- Hf5MgN6 (No. 12), (010) surface plane, t_film = 9.5 Å: PET-OMAD-S (machine-learned potential) surface formation energy 3.15 J m-2
- Rh5AuIn4 (P4/mmm), neutral Au vacancy, 40-atom cell: r2SCAN DOS near E_F (about ±0.4 eV) 0.536 states/eV per atom
- IrMnTi4 (No. 123), (110) surface plane, t_film = 8.5 Å: MACE-MPA-0 (machine-learned potential) surface formation energy 1.96 J m-2
- IrPTe (Pca21), (010) surface, 18.2 Å film: PBEsol CBM depth below vacuum 4.41 eV
- BaBr2H (No. 10), Sr_Ba (10-fold site), 1/8 substitution: LDA (remark: doubtful: it includes the strain energy of another functional's geometry) ΔE_sub 0.33 eV
- Sc2Co3Sn2 (Cm): PBEsol DOS near E_F (about ±0.4 eV) 0.820 states/eV per atom
- AsTe2, slab model of the (0001) surface, ~11 Å thick, outermost Te replaced by S: PBEsol+D3(BJ) calculated band-gap energy 0.00 eV
- MgO8Zn7 (No. 119): r2SCAN median photon energy hν for optical transitions 8.450 eV
- Ag13O25SSc13 (No. 146): mBEEF calculated width of the largest electronic gap close to E_F 2.523 eV, calculated ε(lowest unoccupied) − ε(highest occupied) 2.523 eV
- P7Ru12Sc2 (No. 174): SG4 DOS near E_F (about ±0.4 eV) 0.538 states/eV per atom
- MgScPtAu (F-43m), (110) surface, 6.9 Å film: r²SCAN+SOC surface formation energy 1.19 J m-2
- Hf3Zr4CN6 (P1), neutral N vacancy (site 2 of 6), 28-atom cell, from the pure elements: PBEsol defect formation energy 3.27 eV
- RbScTe2 (R-3m), (11-20) surface, 8.5 Å film: PET-OMat-S (machine-learned potential) surface formation energy 0.27 J m-2
- AsSbY2, slab model of the (11-20) surface, roughly 8 angstroms thick, using the ordered phase's crystallographic axes, outermost yttrium atoms replaced by lanthanum: mBEEF work function φ 3.04 eV
- AuCu6Sn5 (No. 6), Ge_Sn (site 4 of 5), 1/10 substitution: PET-MAD-S 1.6 (machine-learned potential) ΔE_sub 0.17 eV
- KNaSmNbO5 (P4/nmm), neutral K vacancy, 36-atom cell: SCAN+rVV10 net spin magnetization integrated over the cell 19 μ_B, largest local spin magnetic moment μ_spin 4.841 μ_B
- Ba2SrTeO6 (R-3), Ag substituting for Sr, 1 in 4: PBEsol+SOC net spin magnetization integrated over the cell 0.982 μ_B, largest local spin magnetic moment μ_spin 0.320 μ_B, max. abs. orbital moment on a single atom 0.093 μ_B
- Al5Ge (No. 65), Ge_Al (q = 0) (site 3 of 3), cell size N_atoms = 36: EV93 DOS near E_F (about ±0.4 eV) 0.402 states/eV per atom
- BaMoSe3W2 (No. 11): HSE06 (remark: doubtful: it includes the strain energy of another functional's geometry) heat of formation -0.79 eV/atom
- rock-salt CrN (Fm-3m), Al substituting for Cr, 25% Al: PBEsol+DMFT (remark: not the ground state) largest lasting magnetic moment of any d shell in the paramagnetic regime 2.765 μ_B, maximum instantaneous local moment of a d shell 2.986 μ_B
- powellite (calcium molybdate), Er_Ca, 1/4 substitution: r2SCAN calculated ε(lowest unoccupied) − ε(highest occupied) 0.000 eV
- KNa2O4V (No. 121), (100) surface plane, t_film = 5.7 Å: r²SCAN+rVV10 CBM depth below vacuum 2.16 eV
- Sc4Rh2CoZn (R-3m), Ag substituting for Rh, 1 in 8: PET-OMat-S (machine-learned potential) ΔE_sub 1.42 eV
- IrNi5 (No. 38), (010) surface plane, t_film = 7.6 Å: r2SCAN calculated band-gap energy 0.00 eV
- As4Ga4InN (No. 8), V_As (q = 0) (site 4 of 4), 30-atom cell, chemical potentials of the pure elements: SOGGA (remark: doubtful: it includes the strain energy of another functional's geometry) defect formation energy 2.39 eV
- Ga3N2P (No. 36): r²SCAN+D4 heat of formation -0.52 eV/atom
- Cd2S5Zn3 (No. 8), V_Cd (q = 0) (site 1 of 2), cell size N_atoms = 30: r²SCAN+D4 (remark: doubtful: the moment doesn't fit the electron count, so bands are partly filled on this k-mesh) net spin magnetization integrated over the cell 1.327 μ_B, largest local spin magnetic moment μ_spin 0.213 μ_B
- AlF6MnTl (No. 149): HSE06 length of lattice vector a 5.366 Å, c-axis lattice parameter 6.037 Å
- YTi2Rh2 (I4/mmm), neutral H interstitial, 25-atom cell: HSE06 DOS near E_F (about ±0.4 eV) 0.699 states/eV per atom
- AuInSc (No. 194), (10-10) surface plane, t_film = 12.4 Å: HSE06 calculated band-gap energy 0.00 eV
- Ba2CuZn (No. 160), (11-20) surface plane, t_film = 8.9 Å: vdW-DF DOS near E_F (about ±0.2 eV) 0.778 states/eV per atom
- BeOsSi (No. 107): PBEsol elastic Debye temperature θ_D 621.5 K